{"formula": "gas-phase reaction cyclo[C(CH(CH3)2)CH2CH2CH(CH3)CH2CH] → cyclo[C(CH(CH3)2)CH2CH2CH(CH3)CHCH] + H", "xc": "rev-vdW-DF2//PBE0-D3(BJ)", "remark": "not checked against measurements", "reaction enthalpy at 298 K [kJ/mol]": 337.9}